Calculated properties

silicon-I, S(Si)–N(i), charge +1, Cs symmetry, local vibrational mode: the highest of 3; HSE06 at r2SCAN's lattice; harmonic vibrational frequency (64-site supercell, single k-point): 1071 1/cm
amorphous SiO2 slab bearing 4.1 OH per square nanometer of surface, loss peak (mostly the bend of OH bonded to Mo and Si) in the infrared difference spectrum (after less before, reacting groups only, field normal to the surface, 20 cm-1 line width) of the step O-H* + O-MoCl4* → (O)2MoCl3* + HCl (earlier: MoCl5 binds at O-H and loses Cl as HCl), cell area 1.5 nm²; r2SCAN+rVV10 (remark: such values missed their lab check in r2SCAN+rVV10; one small patch, and a learned potential made the glass; the product may have lower forms); harm. freq.: 1229 1/cm